Simulation summary

Calculations on a Si interstitial in cubic BAs [No. 216] (charge state q = 0) with DFT-r2SCAN (remark: its structure depends on the supercell's size) yield a distance from Si to B (the nearest B) of 1.88 Å, a stretching force constant between Si and B (the nearest B) of 16.3 eV/Å², a distance from Si to B (the 2nd nearest B) of 1.93 Å, a stretching force constant between Si and B (the 2nd nearest B) of 13.0 eV/Å², a distance from Si to As (the nearest As) of 2.11 Å and a stretching force constant between Si and As (the nearest As) of 21.1 eV/Å².